Computed values

clean Ru(0001), reaction HfCp2Me2 → C12H15Hf* + H* (by C-H scission; HfCp2Me2 = bis(cyclopentadienyl)dimethylhafnium) at a full inhibitor layer of 3-hexyne (bound by hexyne → C6H9* + ½ H2; 3.2 per nm²), A = 1.57 nm², P = 10 Pa
functional: transition-state theory on r²SCAN+rVV10
remark: not checked against measurements; assumes that the H is carried off; the inhibitors move aside, over an unknown barrier; with estimated vibrations
log10 of the net rate per site in s⁻¹, ignoring competing reactions (150 °C): -25.9
log10 of the net rate per site in s⁻¹, ignoring competing reactions (250 °C): -21.6
log10 of the net rate per site in s⁻¹, ignoring competing reactions (350 °C): -18.6

a-Si3N4 with 4.3 NH2/nm² and 4.3 NH/nm², reaction Si(NCO)4 → SiC4N4O4* (in which the surface's Si-N bond parts), surface cell area 1.16 nm²
functional: optB88-vdW//r²SCAN+rVV10
remark: not checked against measurements; its edge-sharing tetrahedra may be unusually reactive; one patch of a glass that a learned potential made; the reference surface relaxed to a lower form; the slab has a lower form; the surface rearranged as it relaxed
reaction energy (from the separated reactants to the adsorbed products): -1.91 eV

amorphous HfO2 with 6.7 OH/nm², reaction HfCl4 → HfCl4* (between the inhibitors) at a full inhibitor layer of pinacolborane (bound by HBpin + H* → BC6H12O2* + H2; 3.3 per nm²), less one molecule per cell,, surface cell area 1.19 nm²
functional: HSE06-D3(BJ)//r²SCAN+rVV10
remark: not checked against measurements; one patch of a glass that a learned potential made
reaction energy (from the separated reactants to the adsorbed products): -2.11 eV

bare TiN(100), GaCl3 adsorbed on a full inhibitor layer of aniline (bound by aniline → C6H6N* + ½ H2; 4.5 per nm²), 1.78 nm² cell
functional: rev-vdW-DF2//r²SCAN+rVV10
remark: not checked against measurements; its electronic state is in doubt
molecular adsorption energy (negative if bound): -0.77 eV

methylated amorphous SiO2 with 2.8 Si-CH3/nm² and 1.4 OH/nm² (model of SiOCH), reaction [C7H18NO2Si]* + Ru(tmm)(CO)3 → [C7H18NO2Si]Ru(tmm)(CO)2* + CO (Ru(tmm)(CO)3 = tricarbonyl(trimethylenemethane)ruthenium) at a full inhibitor layer of (3-aminopropyl)triethoxysilane (bound by APTES + H* → SiC7H18NO2* + C2H6O; 0.7 per nm²), surface cell area 1.45 nm²
functional: rev-vdW-DF2//r²SCAN+rVV10
remark: not checked against measurements; one patch of a glass that a learned potential made; the slab may have a lower form
reaction energy (from the separated reactants to the adsorbed products): 0.31 eV
reaction energy (from the separated reactants to the separated products): 0.48 eV

bare W(110), H2O adsorbed on a full inhibitor layer of octylphosphonic acid (bound by OctPO3H2 → PC8H18O3* + ½ H2; 5.4 per nm²), 1.48 nm² cell, gas at 10 Pa
functional: transition-state theory on rev-vdW-DF2//r²SCAN+rVV10
remark: r2SCAN+rVV10 missed its lab check on layers' densities and losses
log10 of the equilibrium fractional coverage by the intact molecule, ignoring reactions (250 °C): -9.4

hydroxylated (-111) surface of monoclinic ZrO2, with 4.5 bridging OH groups per nm², reaction O-H* + Ru(EtCp)(dmpd) → O-Ru(dmpd)* + EtCpH (Ru(EtCp)(dmpd) = (2,4-dimethylpentadienyl)(ethylcyclopentadienyl)ruthenium), A = 1.33 nm², P = 10 Pa
functional: transition-state theory on r²SCAN+rVV10
remark: this method missed its lab check on sticking probabilities; crowded by its periodic images
log10 of the net rate per site in s⁻¹, ignoring competing reactions (150 °C): -15.0
log10 of the net rate per site in s⁻¹, ignoring competing reactions (250 °C): -11.2
log10 of the net rate per site in s⁻¹, ignoring competing reactions (350 °C): -8.6
log10 of the net rate per site in s⁻¹, ignoring competing reactions (450 °C): -6.8

Si(100)-(2×1), with one NH2 and one H on each dimer, and every NH2 on the same side of the row, reaction Si-H* + MoCl5 → Si-Cl* + MoHCl4 at a full inhibitor layer of butanethiol (bound by BuSH + NH2* → C4H9S* + NH3; 3.4 per nm²), less one molecule per cell,, 1.18 nm² cell, gas at 10 Pa
functional: transition-state theory on HSE06-D3(BJ)//r²SCAN+rVV10
remark: not checked against measurements; an electron may have moved between the precursor and the surface; its electronic state is in doubt; with estimated vibrations
log10 of the net rate per site in s⁻¹, ignoring competing reactions (250 °C): 2.7
log10 of the net rate per site in s⁻¹, ignoring competing reactions (400 °C): 2.0
log10 of the net rate per site in s⁻¹, ignoring competing reactions (550 °C): 1.6

Cu(100) with 0.5 ML Cl in fourfold hollows, c(2×2), reaction RuO4 → RuO3* + O*, surface cell area 1.01 nm²
functional: r²SCAN+rVV10
remark: this method missed its lab check on barriers; a higher saddle may lie on the way; other bonds change too; the saddle may be that of another motion
activation barrier (from the adsorbed state): 0.30 eV
transition-state energy (relative to the separated reactants): -0.06 eV

clean Mo(110), MoO2Cl2 adsorbed on a full inhibitor layer of 1-octanethiol (bound by OctSH → C8H17S* + ½ H2; 5.9 per nm²), less one molecule per cell,, surface cell area 1.54 nm²
functional: r²SCAN+rVV10
remark: it binds more strongly between the inhibitors; the adsorbed precursor has a lower state, perhaps behind a barrier; the reference layer relaxed to a lower form
shortest distance from the molecule's O to an inhibitor's H: 2.48 Å
height of the precursor's Mo above the undisturbed layer's top heavy atom: 1.3 Å
net Bader charge of the adsorbed molecule: -0.37 e

amorphous InGaZnO4 with 6.9 OH/nm², reaction HfCp(NMe2)3 → Hf(C5H5)(NMe2)2* + NMe2* (with further changes of bonds; HfCp(NMe2)3 = (cyclopentadienyl)tris(dimethylamido)hafnium), surface cell area 1.16 nm²
functional: r²SCAN+rVV10
remark: one patch of a glass that a learned potential made; other bonds change too; the slab has a lower form
length of the new Hf-O bond in the product: 2.09 Å
length of the new N-Ga bond in the product: 2.13 Å

wz-CoO(0001) with 5.7 bridging OH nm⁻², as a model of the native oxide on cobalt, reaction MoO2Cl2 → MoO2Cl2* (between the inhibitors) at a full inhibitor layer of 3-hexyne (bound by hexyne + H* → C6H11*; 2.8 per nm²), less one molecule per cell,, A = 1.40 nm², P = 10 Pa
functional: transition-state theory on HSE06-D3(BJ)//r²SCAN+rVV10
remark: not checked against measurements; a lower path may exist; a surface atom is drawn up, over an unknown barrier; from a constrained structure, not a true saddle; the reference layer relaxed to a lower form; the top may be a constrained point on the way into the layer; with estimated vibrations
log10 of the rate constant of the reaction from the adsorbed state in s⁻¹ (400 °C): 0.2